First-principles data

r²SCAN predicts that Gd3NbO7 in Cmcm has a distance between the nearest niobium and oxygen atoms of 1.97 Å and a distance between the nearest gadolinium and oxygen atoms of 2.23 Å.
r²SCAN predicts that the Fe-Ni-Rh compound Fe2Ni8Rh in C2/m has a μ0M of 1.20 T and a spin polarisation P(EF) of -68 %.
HSE gives Bi2ZnS4 in C2/m a computed electronic band gap of 2.04 eV.
r²SCAN gives Rb2ThRe2N6 (rubidium thorium rhenium nitride) in C2/m a rubidium 4p occupation number per atom of 6.0, a barycentre of the filled part of the Rb 4p band referenced to the valence band edge Ev of -10.20 eV, a thorium 6d occupation number per atom of 1.5, a barycentre of the filled part of the Th 6d band referenced to the valence band edge Ev of -3.04 eV, a thorium 5f occupation number per atom of 0.6 and a barycentre of the filled part of the Th 5f band referenced to the valence band edge Ev of -1.79 eV.